DFT results

PET-OMat-S (machine-learned potential) predicts that TaNiGe (No. 62) has an average volume per atom of 14.3 Å3/atom.
WC gives As substituting for Te (site 1 of 2) in InSbTe2 (R3m) (1 in 14) (remark: doubtful: it includes the strain energy of another functional's geometry) a substitution energy of 0.25 eV.